Computed values

With LAK on r2SCAN geometries, we obtain for an O atom (bonded to 4 In; to 3 In without the defect; 2.96 Å from the defect) at an O vacancy (charge 0; the missing O was bonded to 2 In and 2 Zn; nearest metals In at 1.6 Å, In at 1.8 Å, Zn at 2.3 Å, Zn at 2.5 Å and Zn at 3.2 Å) in amorphous In-Ga-Zn oxide (In:Ga:Zn = 3:1:1) (remark: such values missed their lab check; a learned potential made the glass; includes a lasting rearrangement of the glass) a ¹⁷O quadrupolar coupling constant C_Q of 3.66 MHz. Calculations on an O atom (bonded to 3 In and 1 Zn; 3.84 Å from the defect) at two interstitial H from a split H2 (charge 0; as one H on metal and a hydroxyl; the metals nearest to either H are In at 1.8 Å, Zn at 2.3 Å, Zn at 2.4 Å, In at 2.8 Å and In at 2.8 Å) in amorphous In-Zn mixed oxide with a molar In-to-Zn ratio of 5:1 with r²SCAN (remark: such values missed their lab check; a learned potential made the glass; the sign means little, as η is near 1) yield a ¹⁷O quadrupolar coupling constant C_Q of 4.16 MHz and an electric field gradient asymmetry parameter of 0.95. Calculations on an O atom (bonded to 2 In and 1 Ga; to 2 In and 2 Ga without the defect; 3.82 Å from the defect) at an O vacancy (charge +2; the missing O was bonded to 1 In, 2 Ga and 1 Zn; nearest metals Ga at 2.1 Å, Ga at 2.3 Å, In at 2.7 Å, Ga at 3.0 Å and Zn at 3.0 Å) in amorphous mixed oxide of indium, gallium and zinc in the atomic proportions 2:1:1 with r²SCAN (remark: such values missed their lab check; a learned potential made the glass; includes a lasting rearrangement of the glass) yield a ¹⁷O quadrupolar coupling constant C_Q of 2.90 MHz and an electric field gradient asymmetry parameter of 0.83. Calculations on an O atom (bonded to 4 Zn; 2.51 Å from the defect) at interstitial H (charge +1; as a hydroxyl; nearest metals Ga at 2.2 Å, Zn at 2.3 Å, Zn at 2.3 Å, Zn at 2.7 Å and Zn at 2.8 Å) in amorphous In-Ga-Zn oxide (In:Ga:Zn = 1:3:6) with r²SCAN (remark: such values missed their lab check; a learned potential made the glass; includes a lasting rearrangement of the glass) yield a ¹⁷O quadrupolar coupling constant C_Q of 1.41 MHz and an electric field gradient asymmetry parameter of 0.58. With r²SCAN, we obtain for an O atom (bonded to 4 Zn at 1.93 to 2.09 Å) in amorphous Ga-Zn mixed oxide with a molar Ga-to-Zn ratio of 1:5 (quenched structure 7, no defects) (remark: such values missed their lab check; a learned potential made the glass) a ¹⁷O quadrupolar coupling constant C_Q of 2.42 MHz and an electric field gradient asymmetry parameter of 0.70. With r²SCAN, we obtain for an O atom (of a hydroxyl; neighbours Ga at 1.96 Å (which has 5 O), Ga at 1.98 Å (3 O), In at 2.42 Å (5 O); H at 1.019 Å; 1.02 Å from the defect) at interstitial H (charge -1; as a hydroxyl; nearest metals Ga at 2.3 Å, In at 2.5 Å, Ga at 2.5 Å, In at 2.6 Å and In at 2.9 Å) in amorphous mixed oxide of indium, gallium and zinc in the atomic proportions 3:2:1 (remark: such values missed their lab check; a learned potential made the glass; metals trap two of the electrons, and in HSE06 such forms are almost never as stable as charge +1; includes a lasting rearrangement of the glass) a ¹⁷O quadrupolar coupling constant C_Q of -3.32 MHz and an electric field gradient asymmetry parameter of 0.66. Calculations on an O atom (bonded to 3 Ga; 2.36 Å from the defect) at an O vacancy (charge +2; the missing O was bonded to 3 Ga; nearest metals Ga at 2.1 Å, Ga at 2.2 Å, Ga at 3.0 Å, Ga at 3.1 Å and Ga at 3.3 Å) in amorphous Ga2O3 with HSE06 on r2SCAN geometries (remark: such values missed their lab check; a learned potential made the glass) yield a ¹⁷O quadrupolar coupling constant C_Q of 5.98 MHz. Calculations on an O atom (bonded to 2 In and 2 Ga at 1.90 to 2.27 Å) in amorphous In-Ga oxide (In:Ga = 1:5) (defect-free, quenched sample 6) with HSE06 on r2SCAN geometries (remark: such values missed their lab check; a learned potential made the glass) yield a ¹⁷O quadrupolar coupling constant C_Q of -3.94 MHz. Calculations on an O atom (bonded to 2 In and 1 Ga; to 2 In and 2 Ga without the defect; 3.17 Å from the defect) at interstitial H (charge -1; as H on metal; nearest metals Ga at 1.5 Å, Ga at 2.7 Å, Ga at 2.8 Å, Ga at 3.2 Å and Zn at 3.3 Å) in amorphous InGaZnO₄ with a low mass density of 5.53 g cm⁻³ with LAK on r2SCAN geometries (remark: such values missed their lab check; a learned potential made the glass; usually not the lowest form at this charge; includes a lasting rearrangement of the glass) yield a ¹⁷O quadrupolar coupling constant C_Q of 4.05 MHz. With r²SCAN, we obtain for an O atom (bonded to 2 Ga and 1 Zn; to 3 Ga without the defect; 1.68 Å from the defect) at an O vacancy holding one H (charge -1; as H on metal; the missing O was bonded to 2 Ga; nearest metals Ga at 1.9 Å, Ga at 2.3 Å, Zn at 2.6 Å, Ga at 2.9 Å and Zn at 3.0 Å) in amorphous mixed oxide of indium, gallium and zinc in the atomic proportions 1:4:1 (remark: such values missed their lab check; a learned potential made the glass; metals trap two of the electrons, and in HSE06 such forms are almost never as stable as charge +1) a ¹⁷O quadrupolar coupling constant C_Q of 4.84 MHz and an electric field gradient asymmetry parameter of 0.16. Calculations on an O atom (bonded to 2 In and 1 Ga; 2.56 Å from the defect) at an O vacancy (charge +2; the missing O was bonded to 3 In and 1 Ga; nearest metals Ga at 2.0 Å, In at 2.3 Å, In at 2.7 Å, In at 2.8 Å and In at 3.1 Å) in amorphous In-Ga mixed oxide with a molar In-to-Ga ratio of 3:1 with r²SCAN (remark: such values missed their lab check; a learned potential made the glass) yield a ¹⁷O quadrupolar coupling constant C_Q of 6.03 MHz and an electric field gradient asymmetry parameter of 0.44. Calculations on an O atom (bonded to 1 Ga and 2 Zn; 3.04 Å from the defect) at an O vacancy (charge 0; the missing O was bonded to 2 Ga and 1 Zn; nearest metals Zn at 1.6 Å, Ga at 1.7 Å, Ga at 2.4 Å, Ga at 3.1 Å and Ga at 3.2 Å) in amorphous Ga-Zn mixed oxide with a molar Ga-to-Zn ratio of 2:1 with LAK on r2SCAN geometries (remark: such values missed their lab check; a learned potential made the glass) yield a ¹⁷O quadrupolar coupling constant C_Q of 5.19 MHz.